Calculated properties

4H-silicon carbide, Li at the Si position (Li_Si), 1×10²⁰ cm⁻³ neutral defects on silicon k sites in 4H, 3 unpaired spins each, averaged over crystal directions | PBEsol (partly with r²SCAN force constants) + T-matrix and Boltzmann transport (remark: the same calculation in r2SCAN missed its lab check; leaves out scattering by the defect's spin or reorientation; the change in the bonds probably reaches beyond the atoms calculated; from a small supercell, whose images affect the defect strongly) | lattice thermal conductivity κL at 300 K in the mass-only approximation for defect scattering 354 W/m-K | κ_lat at 300 K with the defect modeled as a pure force-constant perturbation 161 W/m-K